Simulation summary

Compound  Case  Theory  Remark  ²H quadrupole coupling constant C_Q [MHz]  Electric field gradient asymmetry parameter
a-InGaZnO$_4$ obtained at a quenching rate of 270 K ps⁻¹  H atom (of a hydroxyl; nearest O at 0.969 and 2.31 Å; its O has Ga at 1.83 Å (which has 4 O)) at interstitial H (charge -1; as a hydroxyl; nearest metals Ga at 2.3 Å, Ga at 2.8 Å, In at 3.3 Å, In at 3.3 Å and In at 3.6 Å)  r2SCAN meta-GGA  such values missed their lab check, which had only other elements; a learned potential made the glass; metals trap two of the electrons, and in HSE06 such forms are almost never as stable as charge +1  0.297  0.05